r²SCAN predicts that scandium boride (ScB6) (space group Pm-3m, No. 221) has a net magnetization of 0.00 Bohr magnetons per atom.

r²SCAN+rVV10 gives lanthanum terbium selenide (La6TbSe8) (space group Fm-3m, No. 225) (remark: 4f moments left out) a net magnetization of 0.00 Bohr magnetons per atom.

r²SCAN gives uranium plutonium oxide (UPu6O12) (space group R-3, No. 148) a net magnetization of 1.58 Bohr magnetons per atom.

r²SCAN+rVV10 predicts that RbMgSbO4·6H2O (space group Pmn21) has a net magnetization of 0.00 Bohr magnetons per atom.